First-principles data

formula & system & method & remark & Fermi level above the amorphous HfO$_{2}$ VBM at which charge states +3 and +2 have equal formation energy [eV] \\
\hline
near-interfacial V_O defect containing 2 added H atoms, a-HfO$_{2}$ on a-SiO$_{2}$ & 5.5 Å into the amorphous SiO2 from interface 1 & TASK & one site in one model; one charge is only metastable; the passivant doesn't stay bonded at the defect; its depth differs with its charge; the same calculation in HSE06 missed its lab check & -1.19 \\